Relaxed structures from a DFT study of the reaction O-V(C5H5)* + H2O → O-V(OH)* + CpH (co-reactant's ligand exchange; following O-H* + VCp2 → O-V(C5H5)* + CpH; the grafted V is bonded to one O and one OH of the surface) on α-cristobalite SiO2(101) with 4.9 single silanols per nm²

They can include metastable forms and reference structures, such as a clean host or a free molecule. Learned potentials proposed many of the starting structures, and made any amorphous part.

A slab (H16O65Si32V, net moment 3 μB), relaxed in r2SCAN+rVV10 with the first 40 atoms held:
114
Lattice="12.8567 0 0 -2.0524 12.6918 0 0 0 25" pbc="T T F"
H 7.08 2.814 6
H 3.353 5.987 6
H -0.375 9.16 6
H 8.755 12.333 6
H 1.73 0.184 6.474
H 10.859 3.357 6.474
H 7.132 6.53 6.474
H 3.405 9.703 6.474
O 5.86 1.102 7.332
O 2.133 4.275 7.332
O 11.262 7.448 7.332
O 7.535 10.621 7.332
Si 6.589 2.542 7.355
Si 2.862 5.715 7.355
Si -0.866 8.888 7.355
Si 8.264 12.061 7.355
Si 2.254 0.294 7.843
O 9.266 0.518 7.774
Si 11.383 3.467 7.843
O 5.539 3.691 7.774
Si 7.656 6.64 7.843
O 1.812 6.864 7.774
Si 3.929 9.813 7.843
O 10.942 10.037 7.774
O 0 2.816 7.898
O 9.129 5.989 7.898
O 5.402 9.162 7.898
O 1.675 12.335 7.898
Si 5.232 0.017 8.345
O 2.383 1.84 8.29
Si 1.505 3.19 8.345
O 11.512 5.013 8.29
Si 10.634 6.363 8.345
O 7.785 8.186 8.29
Si 6.907 9.536 8.345
O 4.058 11.358 8.29
O 7.806 2.577 8.414
O 4.078 5.75 8.414
O 0.351 8.923 8.414
O 9.48 12.096 8.414
Si 9.109 1.72 8.853
O 10.408 2.677 8.865
Si 5.378 4.895 8.855
O 6.68 5.85 8.862
Si 1.65 8.063 8.851
O 2.951 9.021 8.863
Si 10.778 11.236 8.853
O -0.775 12.191 8.864
O 5.218 0.634 9.842
O 1.522 3.84 9.818
O 10.655 7.013 9.82
O 6.943 10.189 9.818
O 1.463 7.455 10.334
O 10.558 10.655 10.343
O 8.939 1.151 10.36
O 5.202 4.343 10.363
O 9.193 5.359 11.233
O 5.439 8.543 11.203
Si 6.257 9.937 11.245
Si 4.538 0.449 11.297
O 0.088 2.178 11.252
Si 0.855 3.606 11.263
Si 9.98 6.775 11.258
O 1.677 11.748 11.345
O 3.596 1.706 11.644
O -0.179 4.809 11.582
O 8.957 7.982 11.587
O 5.247 11.16 11.574
Si 9.425 1.382 11.891
Si 5.666 4.577 11.9
Si 1.925 7.707 11.867
Si 11.053 10.855 11.874
O 3.4 7.104 12.139
O -0.352 10.202 12.087
O 10.888 0.78 12.174
O 7.134 3.96 12.161
O 2.045 9.278 12.18
O -1.664 12.422 12.234
O 9.505 2.945 12.267
O 5.799 6.151 12.261
O 5.745 0.446 12.402
Si 12.452 1.125 12.39
O 2.009 3.662 12.386
Si 8.683 4.33 12.384
O 11.134 6.795 12.391
Si 4.938 7.51 12.357
O 7.391 9.951 12.397
Si 1.175 10.627 12.43
Si -0.396 5.931 12.733
Si 8.725 9.094 12.743
Si 5.037 12.308 12.678
O 8.36 0.582 12.831
Si 3.336 2.827 12.803
O 0.874 6.926 12.822
O 9.982 10.102 12.832
O 4.607 3.833 12.857
O 8.932 5.019 13.84
O 5.176 8.251 13.801
O -0.138 1.78 13.855
O 1.392 11.134 13.923
O 4.715 11.52 14.127
H 0.781 1.76 14.166
O 2.98 2.173 14.225
H 9.843 4.977 14.166
O -0.749 5.212 14.152
H 6.069 8.15 14.16
O 8.369 8.362 14.155
H 5.072 10.619 14.196
H 8.747 7.489 14.311
H -0.306 4.381 14.354
H 3.686 1.707 14.765
V 2.806 11.788 14.955
O 4.768 0.875 15.596
H 4.564 0.995 16.529
